DFT results

r2SCAN molecular dynamics predicts that one impact of a neutral 25 eV He atom on two-dimensional MoS2 monolayer (incident along the normal, aimed at a point 0.1 Å from the highest Mo atom, on a line that passes 1.77 Å from S at the top and 1.80 Å from S at the top, slab at 0 K, depths below the host's highest atom, negative above it) (remark: one trajectory, not a mean) has a kinetic energy of the projectile (at 12.5 fs) of 12.98 eV, a kinetic energy of the projectile (at 14.9 fs) of 17.35 eV, a kinetic energy of the projectile (at 17.1 fs) of 20.06 eV, a kinetic energy of the projectile (at 19.1 fs) of 21.04 eV and a kinetic energy of the projectile (at 21.2 fs) of 21.29 eV.
r2SCAN with HSE06 band edges gives a substitutional Al impurity at the Hf site in HfO2 [Pca2_1] (remark: a further charge may be stable; this method missed its lab check) a highest stable charge of 1 e and a lowest stable charge of -1 e.
transition-state theory on r2SCAN+rVV10 predicts that tetrakis(dimethylamido)zirconium adsorbed on bare Ru(0001) (1.01 nm² cell) (remark: crowded by its periodic images) has a Arrhenius activation energy of molecular desorption (250 °C) of 4.10 eV, a log10 of the prefactor of molecular desorption in s⁻¹ (250 °C) of 23.8, a log10 of the rate constant of molecular desorption in s⁻¹ (150 °C) of -25.0, a log10 of the rate constant of molecular desorption in s⁻¹ (250 °C) of -15.6, a log10 of the rate constant of molecular desorption in s⁻¹ (350 °C) of -9.3 and a log10 of the rate constant of molecular desorption in s⁻¹ (450 °C) of -4.8.
r²SCAN predicts that a Zn atom (bonded to 4 O at 1.93 to 2.03 Å) in amorphous ternary oxide containing indium and zinc in a mole ratio of 1 to 3 (defect-free, melt-quenched sample 3) (remark: such values missed their lab check; a learned potential made the glass) has a quadrupole coupling C_Q of ⁶⁷Zn of 16.0 MHz and a field-gradient asymmetry η of 0.81.
rev-vdW-DF2//r2SCAN+rVV10 gives the reaction SnH3* → SnH* + H2(g) (elimination from an adsorbed fragment; the group's H leaves with one of its own H atoms) at two bonded surface atoms (Si-SnH3 and Si-H) on otherwise H-terminated Si(110) (1.25 nm² simulation cell) (remark: not checked against measurements; the surface rearranged as it relaxed) a reaction energy (to the separated products) of 0.34 eV, a reaction energy (to the adsorbed products, before desorption) of 0.26 eV and a desorption energy of the gaseous product of 0.08 eV.
HSE06//r2SCAN+rVV10 predicts that initially bare amorphous InGaZnO4, after adsorbing 5.2 H per nm² (1.16 nm² cell) (remark: a rebuilt layer, which a real surface needn't reach; one patch of a glass that a learned potential made) has a shift of the vacuum level from the unmodified surface (against the potential deep in the slab) of -0.91 eV.
r²SCAN predicts that O diffusion along the Σ9 (221)[1-10] symmetric tilt grain boundary in fcc Rh (remark: this method missed its lab check) has a migration barrier of the interstitial O (along [1-10]) of 0.19 eV and a migration barrier of the interstitial O (along [11-4]) of 1.53 eV.
ωB97M-V//ωB97X-D3(BJ) gives the gas-phase dissociation Hf(NMe2)3(OEt)⁺ → Hf(NMe2)3 + OEt⁺ (rearranged) (remark: not checked against measurements) a dissociation energy at 0 K of 4.58 eV.
ωB97M-V//r2SCAN+rVV10 gives HBr on Si-CH3-terminated α-cristobalite SiO2(101) (4.9 Si-CH3 per nm²) (molecular adsorption, coverage 0.61 nm⁻²) (remark: not checked against measurements) an adsorption energy (negative if bound) of -0.28 eV.
ωB97M-V//ωB97X-D3(BJ) gives the gas-phase dissociation Sn(CH2SiMe3)Cl3 → Sn(CH2SiMe3)Cl2 + Cl (remark: not checked against measurements) a bond dissociation energy at 0 K of 3.78 eV.
r2SCAN ΔSCF on r2SCAN+rVV10 geometries gives a surface Si atom (bonded to 3 Co and 2 Si, and to Cl of the adsorbate; level with the adsorbate-free surface's top heavy atom) beside reacted InCl3 (split into Cl2In (on Co and Si) and Cl (on Co and Si)) on CoSi2(111) without adsorbates, its outer trilayer consisting of one Co plane between two Si planes (at a coverage of 0.91/nm²) (remark: its lab check passed, but had no case like this; other products may be lower) a core-level Si 2p3/2 binding energy (from the Fermi level, calibrated to one measured line) of 99.66 eV, a core-level Si 2p3/2 binding-energy shift (relative to the substrate's own line) of 0.27 eV, an initial-state part of the Si 2p3/2 shift (relative to the substrate's own line) of 0.31 eV and a final-state (screening) part of the Si 2p3/2 shift (relative to the substrate's own line) of -0.04 eV.
harmonic transition-state theory on rev-vdW-DF2 predicts that Mo(C2H4)F4* dissociation into MoF4* and C2H4* on Mo(110) (remark: this method missed its lab check on barriers; the saddle has no imaginary mode on a rigid slab) has a log10 of the forward rate constant in s⁻¹ (200 °C) of 5.4, a log10 of the forward rate constant in s⁻¹ (300 °C) of 6.8, a log10 of the forward rate constant in s⁻¹ (400 °C) of 7.7 and a log10 of the backward rate constant in s⁻¹ (300 °C, per site at unit coverages) of 2.0.
scalar-relativistic LDA predicts that an isolated pair of neutral Zr and Pt atoms (lowest electronic state found, head-on collision, by centre-of-mass energy) (remark: not checked against measurements; lacks spin-orbit coupling, which matters here) has a distance of closest approach (at 1 eV) of 1.683 Å, a distance of closest approach (at 3 eV) of 1.645 Å, a distance of closest approach (at 10 eV) of 1.547 Å, a distance of closest approach (at 30 eV) of 1.393 Å and a distance of closest approach (at 100 eV) of 1.169 Å.
LAK + Landauer transport gives sulfur replacing aluminum at a Σ9 (221)/[1-10] symmetrical tilt grain boundary in RuAl with the CsCl structure (segregant areal density 3.75 nm^-2) (remark: the same calculation in r2SCAN missed its lab check on pure metals' clean boundaries; the solute changed the boundary's structure; may not be converged) a specific resistance added to the clean boundary's of 0.372 fΩ m², a specific resistance of 1.27 fΩ m², a mean electron reflection probability of 63.7 % and a Landauer conductance per area of 0.5003 ×10¹⁵ S/m².
scalar-relativistic ωB97M-V predicts that an isolated pair of neutral Cd and Ta atoms (lowest electronic state found, head-on collision, by centre-of-mass energy) (remark: not checked against measurements) has a distance of closest approach (at 300 eV) of 0.968 Å, a distance of closest approach (at 1000 eV) of 0.731 Å and a distance of closest approach (at 3000 eV) of 0.538 Å.
CCSD(T)//ωB97X-D3(BJ) predicts that dissociative ionization of gaseous Sb(OH)2 by electron impact to give Sb(OH) + OH⁺ + 2 e⁻ (remark: not checked against measurements) has a thermochemical threshold energy at 0 K of 16.32 eV.
PBEsol gives polar orthorhombic (Pca21) HfO2 with Sc on 3.12% of the cation sites and H on 1.56% of the anion sites (stress-free, one quasi-random Hf31ScO63H cell, single domain, axis 1 the long one and 3 along the polarization as counted from fluorite) (remark: not checked against measurements) an elastic constant C44 of 89 GPa, an elastic constant C55 of 91 GPa and an elastic constant C66 of 130 GPa.
PW6B95-D3(BJ)//ωB97X-D3(BJ) gives the reactant complex of the gas-phase reaction MoH2Cp2 + SiF(OSiH3)3 → MoHCp2F + SiH(OSiH3)3 (singlet; second reactant: a molecular model of a fluoride; surface modeled: silica) (remark: not checked against measurements) an enthalpy at 298 K relative to the separated reactants of -40.0 kJ/mol.
ωB97M-V//r2SCAN+rVV10 gives the reaction O-H* + Hf(MeCp)2Me2 → O-Hf(MeCp)Me2* + MeCpH (Hf(MeCp)2Me2 = dimethylbis(methylcyclopentadienyl)hafnium) on amorphous Al2O3 surface with an OH density of 7.2 nm⁻² (2.22 nm² periodic slab model) (remark: r2SCAN+rVV10 missed its lab check on barriers; includes a surface proton's move; one patch of a glass that a learned potential made; the slab has a lower form) an activation barrier (from the adsorbed state) of 1.02 eV.
ωB97M-V//ωB97X-D3(BJ) predicts that gaseous Al(NEtMe)2 (name: bis(ethylmethylamido)aluminium) has a Al 3s share of the orbital emptied by vertical ionization of 37 %, a Al 3p share of the orbital emptied by vertical ionization of 33 %, a N 2p share of the orbital emptied by vertical ionization of 14 %, a C 2p share of the orbital emptied by vertical ionization of 4 %, a N 2s share of the orbital emptied by vertical ionization of 4 % and a share of the orbital emptied by vertical ionization that lies outside the free atoms' occupied shells of 5 %.
r²SCAN predicts that an In atom (bonded to 5 O; 3.80 Å from the defect) at interstitial H (charge +1; as a hydroxyl; nearest metals In at 2.6 Å, In at 2.8 Å, Ga at 2.8 Å, In at 2.9 Å and Ga at 3.1 Å) in a-InGaZnO (In:Ga:Zn = 2:1:1) (remark: such values missed their lab check, which had only other elements; a learned potential made the glass) has a quadrupole coupling C_Q of ¹¹⁵In of 282 MHz and a field-gradient asymmetry η of 0.09.
HSE06 predicts that a Si vacancy defect next to a substitutional P impurity at the Ge site in zinc blende Si0.5Ge0.5 [F-43m] (an ordered alloy, charge -2, spin 1/2, about Cs symmetry, nucleus: Si with 4 Ge at 2.40 to 2.42 Å, 6.32 Å from the atom with the most spin, mean of 2 alike) has a net spin on the atom (in its Voronoi cell) of 0.018 electrons, a net s spin on the atom (in its PAW sphere) of 0.001 electrons and a net p spin on the atom (in its PAW sphere) of 0.007 electrons.
r2SCAN + SOC + Boltzmann transport with a constant mean free path predicts that AuNaSn [Pnma] (after r2SCAN structural relaxation, unit cell with b < a < c) (remark: the same calculation in r2SCAN missed its lab check) has an apparent carrier density from the size of the mean Hall coefficient at 295 K of 2.56 ×10²² cm⁻³ and a Hall mobility at 295 K per nm of mean free path of 0.946 cm²/(V s).
LDA predicts that RP-phase Ba3Zr2O7 (stress-free, space group Cmcm, the ideal Ruddlesden-Popper cell's axes a ≤ b) (remark: this method missed its lab check; functionals give different space groups) has a lattice constant a of 4.149 Å, a lattice constant b of 4.149 Å, a lattice constant c of 21.457 Å and a volume per formula unit of 184.70 Å³.
harmonic transition-state theory on rev-vdW-DF2 predicts that the reaction PH3* → PH2* + H* on Ir(111) (remark: this method missed its lab check on barriers; the saddle is mainly another motion than the bond's breaking) has a log10 of the forward rate constant in s⁻¹ (200 °C) of 9.2, a log10 of the forward rate constant in s⁻¹ (300 °C) of 9.7, a log10 of the forward rate constant in s⁻¹ (400 °C) of 10.0, a log10 of the backward rate constant in s⁻¹ (300 °C, per site at unit coverages) of 3.5 and a log10 of the reaction probability per collision from the gas (300 °C) of 0.0.
a collision-limit estimate on ωB97M-V//PBE0-D3(BJ) gives the gas-phase reaction MgCp(OtBu) → MgCp + OtBu (remark: not checked against measurements) a log10 of an upper bound on the high-pressure rate constant in s⁻¹ (200 °C) of -25.9, a log10 of an upper bound on the high-pressure rate constant in s⁻¹ (300 °C) of -18.0 and a log10 of an upper bound on the high-pressure rate constant in s⁻¹ (400 °C) of -12.4.
HSE06 predicts that a Si monovacancy near the interface between Si4O5N2 and Si(001) (5.0 Å into the Si from interface 2, at a site bonded to 4 Si) (remark: one site in one model; the defect moves or rebonds away from this site; this method missed its lab check) has an isotropic Si-29 hyperfine coupling of the atom with the most spin (charge state -1) of -499.6 MHz.
r2SCAN + SOC + Boltzmann transport with a constant mean free path gives L12 ScIr3 [Pm-3m] (r2SCAN structure) (remark: the same calculation in r2SCAN missed its lab check) an ordinary weak-field Hall coefficient at 295 K (negative if electron-like) of 0.538 ×10⁻¹⁰ m³/C.
RPBE predicts that the Ti vacancy on the Si-terminated (100) surface of FeB-type TiSi (without reconstruction, thermodynamically most stable termination) (remark: the same calculation in r2SCAN missed its lab check on pure metals' adatoms; its lowest form is Si vacancy plus Ti vacancy plus Si adatom; a lower path may exist; a lower form of the defect may exist; uses lower magnetic states in which it wasn't relaxed; this ideal face wouldn't be stable in equilibrium) has a migration barrier counted from the lowest metastable state on its path (across [010]) of 3.60 eV and a saddle-point energy relative to the unreconstructed defect (across [010]) of 3.07 eV.
PBEsol in Quantum ESPRESSO on r2SCAN+rVV10 geometries gives a free-standing (110) slab of nonpolar orthorhombic (Pbcn) Hf0.5Zr0.5O2 with 6 cation layers (indexing cell: 5.0 × 5.7 × 5.2 Å, cation order: alternating Hf/Zr planes, adsorbates: none) (remark: not checked against measurements) a surface energy (mean of both faces) of 1.41 J/m2.
r²SCAN gives the intrinsic SF on (111) in AsGa [F-43m] (normal strain of −3% across the plane (negative = compressive), σ_⊥ held at the resulting value and its work included) an expansion normal to the fault of 0.048 Å and a step in an electron's potential energy across the fault (going towards the cation face) of -0.001 eV.
CCSD(T)//ωB97X-D3(BJ) predicts that dissociative ionization of gas-phase RhCl(PF3) by electron impact to give Rh(PF3)⁺ + Cl + 2e⁻ (remark: not checked against measurements; a ground state's spin is unsure) has a thermochemical threshold energy at 0 K of 10.98 eV.